Computed values

cubic Ti2NbPd [Fm-3m] by r2SCAN meta-GGA => theoretical bandgap energy 0.00 eV
KNi2S2 [I4/mmm], (103) surface by r2SCAN meta-GGA => WF 3.91 eV